DFT results

Formula, Space group, System, Functional, Calculated band gap [eV]
CoRhF6 (11-20), R-3, film thickness 9.9 Å, HISS, 2.5